DFT (r2SCAN) gives an O atom (bonded to 4 In at 2.11 to 2.53 Å) in amorphous mixed oxide of indium, gallium and zinc in the atomic proportions 10:1:1 (defect-free, quenched sample 7) (remark: such values missed their lab check; a learned potential made the glass) a ¹⁷O quadrupole coupling C_Q (eQV_zz/h) of -1.01 MHz and a ηQ of 0.84.

rev-vdW-DF2 predicts that AlCl3 on the Al/Cu-terminated (101) facet of the θ phase of CuAl2 has a ΔZPE of adsorption of 0.01 eV, a net adsorbate charge (Bader partitioning of the electron density) of -0.32 e, an adsorption-induced work function shift Δφ for a surface area of 1.41 nm² per adsorbate of 0.61 eV and an upper end of the adsorbate's harmonic vibrational spectrum of 513 1/cm.

DFT (r2SCAN) predicts that (Sr, Hf)-codoped w-AlN with Sr on 8.33% and Hf on 8.33% of cation sites (stress-free, one quasi-random Al40Sr4Hf4N48 cell, uniform polarization reversal through the layered hexagonal structure) (remark: not checked against measurements) has a ferroelectric switching barrier of 271.0 meV per formula unit, an end-point energy difference of the switching path (final minus initial) at fixed dopant arrangement of 25.3 meV per formula unit and a Ps = ΔP/2 along the c axis of 123.2 μC/cm².

DFT (r2SCAN) predicts that a Zn atom (bonded to 4 O at 1.90 to 2.06 Å) in amorphous mixed oxide of indium, gallium and zinc in the atomic proportions 4:1:1 (defect-free, quenched sample 5) (remark: such values missed their lab check; a learned potential made the glass) has a ⁶⁷Zn quadrupole coupling C_Q (eQV_zz/h) of -22.4 MHz and a ηQ of 0.55.

LAK on r2SCAN geometries predicts that an O atom (bonded to 3 Ga; 3.14 Å from the defect) at interstitial H (charge +1; as a hydroxyl; nearest metals Ga at 2.3 Å, Ga at 2.8 Å, Ga at 2.9 Å, Zn at 2.9 Å and Ga at 3.1 Å) in Ga-Zn-O in the amorphous phase (Ga:Zn at. ratio 5:1) (remark: such values missed their lab check; a learned potential made the glass) has a ¹⁷O quadrupole coupling C_Q (eQV_zz/h) of 4.94 MHz.

PBEsol ΔSCF on r2SCAN+rVV10 geometries gives a C atom (in a molecule with no bond to the surface; bonded to 3 H and C; one of 6 alike) of intact adsorbed 2,2,6,6-tetramethyl-3,5-heptanedione (enol) on hydroxylated α-Al2O3(0001) slab carrying 15.3 bridging OH groups per square nanometer of surface (coverage 0.73 per nm²) (remark: its lab check passed, but had no case like this) an EB(C 1s) (adsorbate-free surface E_vac = 0, calibrated to one experimental line) of 289.68 eV.

r2SCAN ΔSCF predicts that an In atom (neighbours O at 2.09, 2.09, 2.15, 2.17 and 2.19 Å; H at 1.92 Å; nearest metal In at 3.02 Å; 1.92 Å from the defect) at interstitial H (charge -1; as H on metal; nearest metals In at 1.9 Å, In at 1.9 Å, In at 2.4 Å, In at 3.1 Å and In at 3.2 Å) in In-Ga-O in the amorphous phase (In:Ga at. ratio 3:1) (remark: not checked against measurements; a learned potential made the glass; usually not the lowest form at this charge; without the cell's charged background, about 0.2 eV higher per unit of positive charge) has an indium 3d core-level binding energy minus its mean value in the film without defects of -0.63 eV.

r2SCAN+rVV10 predicts that the ligand transfer F* + Al(C2H5)3 → C2H5* + AlF(C2H5)2, which hands C2H5 to a top Zn atom (originally bonded to 4 F and 1 O) on F-terminated wurtzite ZnO(10-10) with 11.9 F/nm² (1.34 nm² cell) (remark: not checked against measurements; the surface is metastable, as it has a lower form) has an energy of the most stable bound state found, relative to the separated reactants of -2.62 eV and a ΔEr from the lowest-energy bound state found to the separated products of 1.98 eV.